Calculated properties

r2SCAN+rVV10 run on wz-Al0.75Sc0.25N with a cation-site Y concentration of 16.7%, (0001) film, εxx = εyy = +3%, single SQS cell (Al28Sc12Y8N48) (remark: not checked against measurements) finished: static permittivity perpendicular to c (at fixed strain) = 10.94, static permittivity along c (at fixed strain) = 17.16
PBE0-D3(BJ)/SMD//B3LYP-D4 with no outer waters and a literature proton hydration energy run on the aqueous equilibrium [FeF3(H2O)2]⁻ ⇌ [FeF3(OH)]²⁻ + H2O + H⁺ (remark: the same calculation in ωB97M-V/SMD missed its lab check; the method's mean absolute error on like measurements is 4.1 log units) finished: pKa at 25 °C = 14.6
DD-r2SCAN run on zircon-type HfSiO4, point defect v_Hf, minimum-energy configuration at every charge state (remark: not checked against measurements) finished: relaxation volume (charge -2, Fermi level at the valence band top) = 6.6 Å³, relaxation volume (charge -2, Fermi level at the conduction band bottom) = -1.2 Å³, slope of the formation energy with tensile biaxial strain in the (001) plane (charge -2, Fermi level at the valence band top) = -76 meV/%, slope of the formation energy with tensile strain under uniaxial stress along [100] (charge -2, Fermi level at the valence band top, minimum over orientations) = -99 meV/%, slope of the formation energy with tensile strain under uniaxial stress along [100] (charge -2, Fermi level at the valence band top, maximum over orientations) = 27 meV/%
r2SCAN on PBEsol geometries run on Re2Al in I4/mmm, No. 139, Al lattice sites left vacant at random, 19% of Al sites, equivalent to 6.2 per 100 total lattice sites (remark: a cell changed shape, which a film might not allow) finished: density of states at the Fermi level = 0.43 states/(eV atom)
PBE0-D3(BJ)/SMD//B3LYP-D4 with 12 explicit outer waters run on complexation of aqueous [TaO(OH)3(H2O)2] by H2O2 to form [Ta(O2)(OH)3(H2O)2] with loss of H2O, ligand, in any protonation state: peroxide (remark: not checked against measurements, and ωB97M-V/SMD's mean absolute error on binding constants is 1.8 log units) finished: log10 of the equilibrium constant at 25 °C = 3.5
HSE06-D3(BJ)//r2SCAN+rVV10 run on amorphous Si3N4 surface with 4.3 NH2 nm⁻² and 4.3 NH nm⁻², reaction ethanedithiol → C2H5S2* + H* (by S-H scission, opening one of the surface's Si-N bonds; ethanedithiol = 1,2-ethanedithiol), A = 1.16 nm² per cell (remark: r2SCAN+rVV10 missed its lab check on barriers; a lower path may exist; its edge-sharing tetrahedra may be unusually reactive; one patch of a glass that a learned potential made; the slab has a lower form) finished: activation barrier (from the adsorbed state) = 0.60 eV, transition-state energy (relative to the separated reactants) = -0.33 eV
optB88-vdW//rev-vdW-DF2 run on Al(CH2CHCH2)(N(CH3)2)2(ad) on the (110) face of RhAl ending in a mixed Al–Rh layer (remark: the same calculation in rev-vdW-DF2 missed its lab check on binding energies) finished: harmonic free energy of adsorption at 10 Pa (200 °C) = -1.54 eV, harmonic free energy of adsorption at 10 Pa (300 °C) = -1.18 eV, harmonic free energy of adsorption at 10 Pa (400 °C) = -0.83 eV
binary-encounter-Bethe (BEB) theory on Hartree-Fock orbitals with an ωB97M-V threshold run on gaseous ZrCl3(OiPr), name: trichloro(isopropoxo)zirconium (remark: not checked against measurements; Hartree-Fock's electronic state may differ from DFT's) finished: electron-impact ionization rate coefficient (Maxwellian electrons, kT = 2 eV) = 3.1e-16 m³/s, electron-impact ionization rate coefficient (Maxwellian electrons, kT = 3 eV) = 3.2e-15 m³/s, electron-impact ionization rate coefficient (Maxwellian electrons, kT = 5 eV) = 2.5e-14 m³/s, electron-impact ionization rate coefficient (Maxwellian electrons, kT = 10 eV) = 1.4e-13 m³/s
r2SCAN ΔSCF on r2SCAN+rVV10 geometries run on pristine (010) facet of Pnma NiSi (smallest lattice constant b), Si atom (in C6H18N3Si; bonded to 3 N, and to Si of the surface) of reacted SiH(NMe2)3 (split into C6H18N3Si (on Si) and H (on Ni)), adsorbed at an areal density of 0.89/nm² (remark: its lab check passed, but had no case like this; the thin slab distorts; the surface is metastable, as it has a lower form; other products may be lower) finished: core-level Si 2p3/2 binding energy (from the Fermi level, calibrated to one measured line) = 101.47 eV, core-level Si 2p3/2 binding-energy shift (relative to the substrate's own line) = 1.91 eV, initial-state part of the Si 2p3/2 shift (relative to the substrate's own line) = 0.97 eV, final-state (screening) part of the Si 2p3/2 shift (relative to the substrate's own line) = 0.94 eV
r2SCAN+rVV10 run on Pca2_1 HfO2 (010) slab in vacuum (6 cation layers), c-axis polarization, 2 H2O added to each side of the slab, in-plane cell area 26 Å² (remark: not checked against measurements) finished: change from the bulk in the spacing between cation layers 1 and 2 (counted from the surface, mean of both faces) = -1.3 %, change from the bulk in the spacing between cation layers 2 and 3 (counted from the surface, mean of both faces) = 0.0 %, change from the bulk in the spacing between cation layers 3 and 4 (counted from the surface, mean of both faces) = -0.3 %
r²SCAN run on a-InGaZnO4 (cooling rate 270 K/ps), In atom (bonded to 6 O; 3.18 Å from the defect) at interstitial H (charge +1; as a hydroxyl; nearest metals Zn at 2.4 Å, In at 2.6 Å, Ga at 2.6 Å, In at 2.8 Å and In at 2.9 Å) (remark: such values missed their lab check, which had only other elements; a learned potential made the glass) finished: quadrupole coupling C_Q of ¹¹⁵In = 266 MHz, field-gradient asymmetry η = 0.51
r²SCAN run on Ta at the Σ5 (001) twist grain boundary in fcc Rh, A = 0.72 nm² per solute (remark: this method missed its lab check) finished: segregation energy from a substitutional site in bulk Rh (negative if bound) (most stable site) = -0.19 eV
RPBE-D3//r2SCAN+rVV10 run on HBr on an a-Al2O3 surface with an OH density of 7.2 nm⁻², coverage 0.90 per nm², reacted: split into Br (unbound) and H (on O), 1 Br-H bond opened (remark: not checked against measurements; one small patch, and a learned potential made the glass; the surface is metastable, as it has a lower form; other products may be lower) finished: reactive adsorption energy from the gas (negative if exothermic) = -1.20 eV
scalar-relativistic r2SCAN run on isolated C⁰–Ir⁰ atom pair, lowest-energy state found, separate α and β spatial orbitals finished: expectation value of S² (0.5 Å apart) = 0.76, expectation value of S² (0.6 Å apart) = 0.76, expectation value of S² (0.7 Å apart) = 0.75, expectation value of S² (0.8 Å apart) = 0.75, expectation value of S² (0.9 Å apart) = 0.75, expectation value of S² (1 Å apart) = 0.75
r2SCAN+rVV10//rev-vdW-DF2 run on an adlayer of atomic Cl on Si-terminated PtSi(011) (axes b < a < c), 1.58 nm² cell (remark: not checked against measurements) finished: mean formation energy per adsorbate (0.6 per nm², against Cl2(g)) = -2.70 eV, mean formation energy per adsorbate (2.5 per nm², against Cl2(g)) = -2.73 eV, mean formation energy per adsorbate (3.8 per nm², against Cl2(g)) = -2.72 eV, mean formation energy per adsorbate (5.1 per nm², against Cl2(g)) = -2.73 eV, mean formation energy per adsorbate (5.7 per nm², against Cl2(g)) = -2.55 eV, mean formation energy per adsorbate (6.3 per nm², against Cl2(g)) = -2.41 eV
rev-vdW-DF2 run on the reaction SiCl(CH3)2* → SiClCH3* + CH3* on Ni(111) finished: C-Si distance in the transition state (breaking bond) = 2.33 Å, magnitude of the transition state's imaginary frequency (rigid slab) = 164 cm-1, net Bader charge on the adsorbate in the transition state = 0.18 e, zero-point correction to the forward barrier = -0.05 eV